Crystal; System; Theory; Remark; Density [g/cm^3]; Effective polar-mode frequency [cm⁻¹]
tetragonal (P42/nmc) HfO2 with Sr on 6.25% of the cation sites and Ta on 12.5% of the cation sites; stress-free, one quasi-random Hf26Ta4Sr2O64 cell; r2SCAN+rVV10; the tetragonal cell is distorted, and is tetragonal only on average; 10.204; 267